{"formula": "Fd-3m diamond containing 5.5×10²¹ cm⁻³ of substitutional B (3.12% of all C sites)", "case": "non-SOC calculation, ordered array of neutral impurities, host at its undoped r2SCAN lattice constants", "xc": "TASK on r2SCAN geometries", "remark": "not checked against measurements", "Fermi level below the valence band edge (undoped host with as many holes in rigid bands) [eV]": 0.920, "density of states at the Fermi level (undoped host with as many holes in rigid bands) [per eV per cm³]": 9.8e+21}